Computed values

PBEsol on HSE06 geometries predicts that substitutional In adjacent to C at an interstitial site in silicon (charge 0, spin 1/2, about Cs symmetry, nucleus: Si with 4 Si at 2.32 to 2.36 Å, 3.36 Å from the atom with the most spin, mean of 2 alike) (remark: sensitive to the k-mesh) has a ∫(ρ↑ − ρ↓) dV over the atom's Voronoi cell of 0.019 electrons.